gaseous Mo(NH2)5 by PBE0-D3(BJ) → shortest Mo-N distance, centre to ligand 1.936 Å, d_max(Mo-N), center to ligand 1.976 Å, IAO charge on the central Mo 1.59 e, Bader partial charge on the Mo centre 2.40 e
alpha-quartz SiO2 (space group P3221), C on O's site next to Mg on Si's site, charge 0, spin 1, about C1 symmetry, nucleus: Si with 4 O at 1.59 to 1.69 Å, 2.75 Å from the atom with the most spin by HSE (remark: the ground state is unsure; the isotropic part lacks core polarization) → smallest-magnitude principal value of the ²⁹Si hyperfine tensor -22.1 MHz, intermediate-magnitude principal value of the ²⁹Si hyperfine tensor -23.2 MHz, silicon-29 hyperfine interaction along the principal axis of strongest coupling -28.2 MHz